{"formula": "Zr2RuGe2", "sg": "P4/mbm", "case": "(100) surface, 9.7 Å film", "xc": "r²SCAN+D3(BJ)", "surface energy [J/m2]": 2.3}
{"formula": "Ir4CoAl5", "sg": "P4/mmm", "case": "(110) surface, 4.2 Å film", "xc": "HSE12s", "remark": "doubtful: it includes the strain energy of another functional's geometry", "surface energy [J/m2]": 2.3}
{"formula": "(0001)-oriented Mg₂PtSn surface", "sg": "P6₃/mmc, hexagonal", "case": "4.2 Å slab", "xc": "r2SCAN", "surface energy [J/m2]": 1.0}
{"formula": "(101̄0)-oriented Ta₂RuN₃ surface", "sg": "P6̄2m, hexagonal", "case": "13.3 Å slab", "xc": "r²SCAN+SOC", "surface energy [J/m2]": 3.2}